| Compound | System | Theory | Remark | Mean O 1s binding energy shift in the initial-state approximation, relative to the same atoms without the defect [eV] |
|---|---|---|---|---|
| amorphous InGaZnO4 | 13 non-hydroxyl O atoms (those within 4 Å of the defect) at interstitial H (charge +1; as a hydroxyl; nearest metals Zn at 2.2 Å, Zn at 2.4 Å, Zn at 2.7 Å, In at 2.7 Å and In at 2.9 Å) | DFT (r2SCAN) | not checked against measurements; a learned potential made the glass; without the cell's charged background, about 0.2 eV higher per unit of positive charge | 0.16 |